{"formula": "Nb4GaS8", "sg": "F-43m", "xc": "PBEsol+DMFT", "maximum dynamically screened moment of a d shell in the paramagnetic state [μB]": 0.185, "largest equal-time local magnetic moment of any d shell [μB]": 1.679, "QP mass enhancement": 1.155}
{"formula": "GaMnNi₂", "sg": "I4/mmm", "case": "at 15 GPa", "xc": "PBEsol+DMFT", "maximum dynamically screened moment of a d shell in the paramagnetic state [μB]": 3.158, "largest equal-time local magnetic moment of any d shell [μB]": 3.386}